{"formula": "Zr5TaRu8Ga2", "sg": "P2/m", "case": "+2.4% biaxial strain in the (100) plane", "xc": "TASK", "mean density of states in a window of roughly ±0.4 eV centred on E_F [states/eV per atom]": 0.275}
{"formula": "Cd2TaN3", "sg": "C2/m", "case": "uniaxially strained by +2.4% along [100]", "xc": "DFT (LDA)", "computed energy band gap [eV]": 1.10}
{"formula": "CdLi2SiTe4", "sg": "I-42m", "xc": "DFT (PBEsol)", "frequency of the lowest Γ-point optical mode (negative values denote imaginary frequencies) [cm^-1]": 37.65}
{"formula": "Mg2Zn3Se5", "sg": "Imm2", "case": "with the lattice vectors of Mg2Zn3S5", "xc": "DFT (PBEsol)", "m_e* [mₑ]": 0.15}